First-principles data

[SCAN] NbRuIrCo (space group Pmmm): DOS within ~0.2 eV of EF = 0.736 states/eV per atom, mean magnitude of the group velocity on the Fermi surface = 4.352 10⁵ m/s
[HSE06] Hf3NbBi2P2 (space group P3m1): DOS within ~0.2 eV of EF = 0.282 states/eV per atom
[OFR2] ordered WSi0.5Ge0.5 (space group P2/m): DOS within ~0.2 eV of EF = 0.636 states/eV per atom, mean magnitude of the group velocity on the Fermi surface = 6.686 10⁵ m/s
[r2SCAN] HfZrNiSi3 (space group Amm2): DOS within ~0.2 eV of EF = 0.592 states/eV per atom
[r²SCAN+SOC] PdAuZn (space group I4mm), ε_biax = +2.25% in the (001) plane, all other strains zero: DOS within ~0.2 eV of EF = 0.313 states/eV per atom, mean magnitude of the group velocity on the Fermi surface = 8.456 10⁵ m/s
[r2SCAN] AgInAu (space group Ima2): DOS within ~0.2 eV of EF = 0.261 states/eV per atom, Drude plasma energy ħω_p averaged over directions = 6.716 eV, bulk resistivity × MFP, directional mean = 12.69 10⁻¹⁶ Ω m²
[MS0] La2Cu (space group I4/mcm): DOS within ~0.2 eV of EF = 1.133 states/eV per atom
[LDA] Sc2CuSn (space group P4/mmm): DOS within ~0.2 eV of EF = 0.853 states/eV per atom, mean magnitude of the group velocity on the Fermi surface = 2.531 10⁵ m/s
[r²SCAN+D3(BJ)-ATM] Mo2RuAg (space group P4mm): DOS within ~0.2 eV of EF = 0.853 states/eV per atom, mean magnitude of the group velocity on the Fermi surface = 2.886 10⁵ m/s
[PBEsol] Ga5PN3Sb (space group R3m): DOS within ~0.2 eV of EF = 0.159 states/eV per atom
[SCAN] ordered Zn0.5Cd0.5Se (space group P4/mmm): DOS within ~0.2 eV of EF = 0.271 states/eV per atom, mean magnitude of the group velocity on the Fermi surface = 3.549 10⁵ m/s
[HSE06] Ti3Au (space group P4/mmm), +1% biaxial strain in the (001) plane: DOS within ~0.2 eV of EF = 0.561 states/eV per atom, mean magnitude of the group velocity on the Fermi surface = 2.860 10⁵ m/s, total energy per atom referenced to zero strain = 2.201 meV/atom, average in-plane stress (tensile positive) = 1.931 GPa
[PBEsol] BaSrTa2O6 (space group P4/mmm), +3.6% shear strain between [001] and [110]: DOS within ~0.2 eV of EF = 0.238 states/eV per atom, total energy per atom referenced to zero strain = 3.089 meV/atom, tangential stress = 2.170 GPa
[r2SCAN] SrMgPtGe2 (space group I-4m2), +2.25% equibiaxial strain in (001): DOS within ~0.2 eV of EF = 0.342 states/eV per atom, total energy per atom referenced to zero strain = 7.960 meV/atom, average in-plane stress (tensile positive) = 2.616 GPa
[r2SCAN] SrMgZn4 (space group P6/mmm): DOS within ~0.2 eV of EF = 0.351 states/eV per atom, Drude plasma energy ħω_p averaged over directions = 5.705 eV, bare in-plane plasma frequency ωp,ab = 6.821 eV, unscreened plasma frequency along c = 2.138 eV, bulk resistivity × MFP, directional mean = 14.33 10⁻¹⁶ Ω m², ab-plane ρ × λ = 10.34 10⁻¹⁶ Ω m²
[SOGGA11] NbPt2 (space group Immm), ε_biax = +1.6% in the (001) plane, all other strains zero: DOS within ~0.2 eV of EF = 0.581 states/eV per atom, mean magnitude of the group velocity on the Fermi surface = 5.941 10⁵ m/s, total energy per atom referenced to zero strain = 13.53 meV/atom, average in-plane stress (tensile positive) = 8.803 GPa
[HSE06] hcp indium: DOS within ~0.2 eV of EF = 0.420 states/eV per atom, mean magnitude of the group velocity on the Fermi surface = 15.48 10⁵ m/s
[HSE06] CuAsS (space group P-3m1), -2.4% equibiaxial strain in (10-10): DOS within ~0.2 eV of EF = 0.178 states/eV per atom, total energy per atom referenced to zero strain = 7.823 meV/atom, average in-plane stress (tensile positive) = -2.812 GPa
[BLYP] Mo2RhCo (space group Pmmm), uniaxial ε_[001] = +3.6%, ε⊥ = 0: DOS within ~0.2 eV of EF = 0.717 states/eV per atom, mean magnitude of the group velocity on the Fermi surface = 4.173 10⁵ m/s
[HSE06] CaPd2Al (space group Pmmn) (remark: doubtful): DOS within ~0.2 eV of EF = 0.340 states/eV per atom
[PBEsol] Sc3C2 (space group P-3m1): DOS within ~0.2 eV of EF = 0.488 states/eV per atom
[r2SCAN] NbPt3 (space group P6_3/mmc), lattice fixed to that of NbIr3: DOS within ~0.2 eV of EF = 0.592 states/eV per atom
[HSEsol] Cd4LaY (space group F-43m): DOS within ~0.2 eV of EF = 0.571 states/eV per atom
[r2SCAN] damiaoite (PtIn2), under uniaxial strain of +0.75% in the [110] direction: DOS within ~0.2 eV of EF = 0.363 states/eV per atom, mean magnitude of the group velocity on the Fermi surface = 11.89 10⁵ m/s, total energy per atom referenced to zero strain = 0.370 meV/atom, uniaxial stress σ (positive in tension) = 0.703 GPa